DFT results

DFT (r2SCAN) run on Ir3YP (I4mm) (remark: metallic, and in good metals electrons carry most of the heat) finished: electronic thermal conductivity by Wiedemann Franz at 300 K = 22 W/(m K), bulk over shear modulus = 2.73, longitudinal sound speed = 4.90 km/s, transverse sound speed = 2.43 km/s, mean sound speed = 2.73 km/s, Debye temperature = 319 K, minimum lattice thermal conductivity = 0.84 W/(m K)
DFT (r2SCAN) run on HfSb2 (P4/nmm) (remark: metallic, and in good metals electrons carry most of the heat) finished: electronic thermal conductivity by Wiedemann Franz at 300 K = 21 W/(m K), bulk over shear modulus = 2.54, longitudinal sound speed = 3.84 km/s, transverse sound speed = 1.95 km/s, mean sound speed = 2.19 km/s, Debye temperature = 225 K, minimum lattice thermal conductivity = 0.51 W/(m K)
DFT (r2SCAN) run on ZnTi (P4/mmm) (remark: metallic, and in good metals electrons carry most of the heat) finished: electronic thermal conductivity by Wiedemann Franz at 300 K = 31 W/(m K), bulk over shear modulus = 1.75, longitudinal sound speed = 5.77 km/s, transverse sound speed = 3.29 km/s, mean sound speed = 3.65 km/s, Debye temperature = 437 K, minimum lattice thermal conductivity = 1.1 W/(m K)
DFT (r2SCAN) run on AlTa (Cmmm) (remark: metallic, and in good metals electrons carry most of the heat) finished: electronic thermal conductivity by Wiedemann Franz at 300 K = 78 W/(m K), bulk over shear modulus = 2.48, longitudinal sound speed = 4.96 km/s, transverse sound speed = 2.54 km/s, mean sound speed = 2.85 km/s, Debye temperature = 332 K, minimum lattice thermal conductivity = 0.86 W/(m K)
DFT (r2SCAN) run on Sc5AsSe5 (C2/m) (remark: metallic, and in good metals electrons carry most of the heat) finished: electronic thermal conductivity by Wiedemann Franz at 300 K = 26 W/(m K), bulk over shear modulus = 1.48, longitudinal sound speed = 5.45 km/s, transverse sound speed = 3.25 km/s, mean sound speed = 3.60 km/s, Debye temperature = 383 K, minimum lattice thermal conductivity = 0.85 W/(m K)
DFT (r2SCAN) run on hexagonal Pd2Ge (remark: metallic, and in good metals electrons carry most of the heat) finished: electronic thermal conductivity by Wiedemann Franz at 300 K = 44 W/(m K), bulk over shear modulus = 3.90, longitudinal sound speed = 4.63 km/s, transverse sound speed = 2.02 km/s, mean sound speed = 2.28 km/s, Debye temperature = 275 K, minimum lattice thermal conductivity = 0.79 W/(m K)
DFT (r2SCAN) run on Al4Ag (R-3m) (remark: metallic, and in good metals electrons carry most of the heat) finished: electronic thermal conductivity by Wiedemann Franz at 300 K = 150 W/(m K), bulk over shear modulus = 2.29, longitudinal sound speed = 5.92 km/s, transverse sound speed = 3.11 km/s, mean sound speed = 3.48 km/s, Debye temperature = 409 K, minimum lattice thermal conductivity = 1.1 W/(m K)
DFT (r2SCAN) run on NbScB4 (P6/mmm) (remark: metallic, and in good metals electrons carry most of the heat) finished: electronic thermal conductivity by Wiedemann Franz at 300 K = 91 W/(m K), bulk over shear modulus = 1.00, longitudinal sound speed = 10.4 km/s, transverse sound speed = 6.81 km/s, mean sound speed = 7.46 km/s, Debye temperature = 1048 K, minimum lattice thermal conductivity = 3.0 W/(m K)
DFT (r2SCAN) run on HfGeSi (Cmcm) (remark: metallic, and in good metals electrons carry most of the heat) finished: electronic thermal conductivity by Wiedemann Franz at 300 K = 37 W/(m K), bulk over shear modulus = 1.47, longitudinal sound speed = 5.18 km/s, transverse sound speed = 3.09 km/s, mean sound speed = 3.42 km/s, Debye temperature = 396 K, minimum lattice thermal conductivity = 0.95 W/(m K)
DFT (r2SCAN) run on AlB2-type MnB2 (P6/mmm) (remark: metallic, and in good metals electrons carry most of the heat) finished: electronic thermal conductivity by Wiedemann Franz at 300 K (PBEsol) = 27 W/(m K), bulk over shear modulus = 1.18, longitudinal sound speed = 8.81 km/s, transverse sound speed = 5.55 km/s, mean sound speed = 6.11 km/s, Debye temperature = 914 K, minimum lattice thermal conductivity = 2.8 W/(m K); vs experiment: Debye temperature 632 K (calorimetric, low-temperature specific heat)
DFT (r2SCAN) run on Al2Os2LaB (P4/mmm) (remark: metallic, and in good metals electrons carry most of the heat) finished: electronic thermal conductivity by Wiedemann Franz at 300 K (PBEsol) = 23 W/(m K), bulk over shear modulus = 1.44, longitudinal sound speed = 5.60 km/s, transverse sound speed = 3.36 km/s, mean sound speed = 3.72 km/s, Debye temperature = 432 K, minimum lattice thermal conductivity = 1.0 W/(m K)
DFT (r2SCAN) run on Ag4PdCa (F-43m) (remark: metallic, and in good metals electrons carry most of the heat) finished: electronic thermal conductivity by Wiedemann Franz at 300 K = 48 W/(m K), bulk over shear modulus = 2.87, longitudinal sound speed = 3.87 km/s, transverse sound speed = 1.89 km/s, mean sound speed = 2.12 km/s, Debye temperature = 236 K, minimum lattice thermal conductivity = 0.59 W/(m K)
DFT (r2SCAN) run on GaRu2Y3 (P4/mmm) (remark: metallic, and in good metals electrons carry most of the heat) finished: electronic thermal conductivity by Wiedemann Franz at 300 K = 59 W/(m K), bulk over shear modulus = 2.11, longitudinal sound speed = 4.69 km/s, transverse sound speed = 2.53 km/s, mean sound speed = 2.82 km/s, Debye temperature = 306 K, minimum lattice thermal conductivity = 0.72 W/(m K)
DFT (r2SCAN) run on Ga2AuMgBa (Imm2) (remark: metallic, and in good metals electrons carry most of the heat) finished: electronic thermal conductivity by Wiedemann Franz at 300 K = 24 W/(m K), bulk over shear modulus = 1.93, longitudinal sound speed = 3.63 km/s, transverse sound speed = 2.01 km/s, mean sound speed = 2.24 km/s, Debye temperature = 232 K, minimum lattice thermal conductivity = 0.52 W/(m K)
DFT (r2SCAN) run on NiHoC2 (Amm2) (remark: metallic, and in good metals electrons carry most of the heat) finished: electronic thermal conductivity by Wiedemann Franz at 300 K = 10 W/(m K), bulk over shear modulus = 1.60, longitudinal sound speed = 6.05 km/s, transverse sound speed = 3.53 km/s, mean sound speed = 3.92 km/s, Debye temperature = 511 K, minimum lattice thermal conductivity = 1.4 W/(m K)
DFT (r2SCAN) run on CaCu5-type Cu5Eu (remark: metallic, and in good metals electrons carry most of the heat) finished: electronic thermal conductivity by Wiedemann Franz at 300 K (PBEsol) = 67 W/(m K), bulk over shear modulus = 2.48, longitudinal sound speed = 4.28 km/s, transverse sound speed = 2.19 km/s, mean sound speed = 2.46 km/s, Debye temperature = 296 K, minimum lattice thermal conductivity = 0.79 W/(m K)